Computed values

Crystal  Case  Theory  Remark  Result
bilayer of SnSSe (Se-Sn-S from the bottom) on SnSSe (S-Sn-Se from the bottom) in AbC CaB stacking  atomic planes listed from the bottom, A/B/C for anions and a/b/c for cations  rev-vdW-DF2  not checked against measurements; sensitive to the choice of valence shells  relative energy with respect to AbC AbC stacking 86.45 meV per unit cell; interlayer spacing d (between the facing atomic planes) 3.757 Å
a bilayer of PtSSe (S-Pt-Se from the bottom) in AbC CaB stacking  sites lettered from the bottom, anions in capitals  r²SCAN+rVV10  not checked against measurements  relative energy with respect to AbC AbC stacking 103.57 meV per unit cell; interlayer spacing d (between the facing atomic planes) 3.749 Å; change in electrostatic potential from the bottom vacuum to the top vacuum 1367.3 mV
a bilayer of SnSSe (S-Sn-Se from the bottom) on SnS2 midway between AbC AbC and AbC BcA stacking  sites lettered from the bottom, anions in capitals, strained to a common lattice  HSE06-D3(BJ) on r²SCAN+rVV10 geometries  not checked against measurements; sensitive to the layer spacing, which this method didn't relax  relative energy with respect to AbC AbC stacking 33.44 meV per unit cell
bilayer of ZrSSe (S-Zr-Se from the bottom) midway between AbC AbC and AbC BcA stacking  atomic planes listed from the bottom, A/B/C for anions and a/b/c for cations  rev-vdW-DF2  not checked against measurements; sensitive to the choice of valence shells  relative energy with respect to AbC AbC stacking 30.07 meV per unit cell; interlayer spacing d (between the facing atomic planes) 3.115 Å